Simulation summary

crystal & space group & functional & result \\
\hline
LaAu2Ge2 & I4/mmm & DFT (r2SCAN) & Ge 4s PDOS per atom integrated over occupied states 1.4; occupied Ge 4s band centre relative to EF -9.11 eV; Ge 4p PDOS per atom integrated over occupied states 3.0; occupied Ge 4p band centre relative to EF -3.71 eV \\
NpIr5P2 & Immm & DFT (r2SCAN) & P 3p PDOS per atom integrated over occupied states 3.3; occupied P 3p band centre relative to EF -6.35 eV \\
PaPbRbS₄ & Imma, no. 74 & r²SCAN+rVV10 & Rb 4p PDOS per atom integrated over occupied states 6.0; VBM-referenced center of mass of the occupied Rb 4p partial DOS -10.34 eV; Pb 6s PDOS per atom integrated over occupied states 1.9; VBM-referenced center of mass of the occupied Pb 6s partial DOS -6.65 eV; Pb 6p PDOS per atom integrated over occupied states 1.5; Pa 6d PDOS per atom integrated over occupied states 2.7 \\
TiInMgS₄ & Imma, no. 74 & DFT (r2SCAN) & In 5s PDOS per atom integrated over occupied states 0.9; VBM-referenced center of mass of the occupied In 5s partial DOS -7.24 eV; In 5p PDOS per atom integrated over occupied states 1.6; Ti 3d PDOS per atom integrated over occupied states 2.5; VBM-referenced center of mass of the occupied Ti 3d partial DOS -2.53 eV; S 3p PDOS per atom integrated over occupied states 4.9 \\
MoWV & Amm2, no. 38 & DFT (r2SCAN) & V 3d PDOS per atom integrated over occupied states 3.9; occupied V 3d band centre relative to EF -1.63 eV; W 5d PDOS per atom integrated over occupied states 5.0; occupied W 5d band centre relative to EF -2.56 eV; Mo 4d PDOS per atom integrated over occupied states 5.3; occupied Mo 4d band centre relative to EF -2.56 eV \\
LuAP (LuAlO₃) & I4/mcm, no. 140 & DFT (r2SCAN) & Lu 5d PDOS per atom integrated over occupied states 1.1; VBM-referenced center of mass of the occupied Lu 5d partial DOS -2.83 eV; Lu 4f PDOS per atom integrated over occupied states 14; VBM-referenced center of mass of the occupied Lu 4f partial DOS -2.42 eV; Al 3p PDOS per atom integrated over occupied states 0.7; VBM-referenced center of mass of the occupied Al 3p partial DOS -4.04 eV \\
GaRuY₂C & P4/mmm, no. 123 & DFT (r2SCAN) & Ga 4p PDOS per atom integrated over occupied states 2.3; occupied Ga 4p band centre relative to EF -2.07 eV; C 2p PDOS per atom integrated over occupied states 3.2; occupied C 2p band centre relative to EF -3.74 eV \\
Ag₄Mg₆Ca & P-6m2, no. 187 & DFT (r2SCAN) & Ag 4d PDOS per atom integrated over occupied states 9.9; occupied Ag 4d band centre relative to EF -5.38 eV \\
Nb₂CoBaO₈ & P-1, no. 2 & r²SCAN+U & O 2p PDOS per atom integrated over occupied states 4.9; VBM-referenced center of mass of the occupied O 2p partial DOS -2.01 eV \\
Zn₄PdNi & C2/m, no. 12 & DFT (r2SCAN) & Ni 3d PDOS per atom integrated over occupied states 9.1; occupied Ni 3d band centre relative to EF -1.70 eV; Pd 4d PDOS per atom integrated over occupied states 9.6; occupied Pd 4d band centre relative to EF -3.61 eV; Zn 3d PDOS per atom integrated over occupied states 10; occupied Zn 3d band centre relative to EF -7.76 eV \\
Ga₆Ir₄Ba & P-6m2, no. 187 & DFT (r2SCAN) & Ba 5p PDOS per atom integrated over occupied states 5.9; occupied Ba 5p band centre relative to EF -12.72 eV; Ir 5d PDOS per atom integrated over occupied states 8.1; occupied Ir 5d band centre relative to EF -2.54 eV; Ga 4s PDOS per atom integrated over occupied states 1.2; occupied Ga 4s band centre relative to EF -6.58 eV \\
Ga₅Mg₆N & R-3c, no. 167 & DFT (r2SCAN) & Ga 4s PDOS per atom integrated over occupied states 1.4; occupied Ga 4s band centre relative to EF -6.39 eV; Ga 4p PDOS per atom integrated over occupied states 2.8; occupied Ga 4p band centre relative to EF -3.38 eV; N 2p PDOS per atom integrated over occupied states 5.0; occupied N 2p band centre relative to EF -3.96 eV \\
Bi₃Ba₈AsBr₄ & R-3m, no. 166 & r²SCAN+rVV10 & As 4s PDOS per atom integrated over occupied states 1.8; VBM-referenced center of mass of the occupied As 4s partial DOS -8.69 eV; As 4p PDOS per atom integrated over occupied states 5.0; VBM-referenced center of mass of the occupied As 4p partial DOS -0.75 eV; Br 4p PDOS per atom integrated over occupied states 5.8; VBM-referenced center of mass of the occupied Br 4p partial DOS -4.54 eV \\
Ag₂PdBa₅O & Cmc2₁, no. 36 & DFT (r2SCAN) & O 2p PDOS per atom integrated over occupied states 5.3; occupied O 2p band centre relative to EF -3.67 eV \\
InPdY & Pnma, no. 62 & DFT (r2SCAN) & Y 4d PDOS per atom integrated over occupied states 1.9; occupied Y 4d band centre relative to EF -2.36 eV; Pd 4d PDOS per atom integrated over occupied states 9.3; occupied Pd 4d band centre relative to EF -3.49 eV; In 5s PDOS per atom integrated over occupied states 1.1; occupied In 5s band centre relative to EF -6.06 eV \\
Ce2Ni5C3 & P4/mbm & DFT (r2SCAN) & Ce 5d PDOS per atom integrated over occupied states 2.2; occupied Ce 5d band centre relative to EF -2.94 eV; Ce 4f PDOS per atom integrated over occupied states 1.2; occupied Ce 4f band centre relative to EF -0.49 eV; Ni 3d PDOS per atom integrated over occupied states 8.7; occupied Ni 3d band centre relative to EF -2.30 eV \\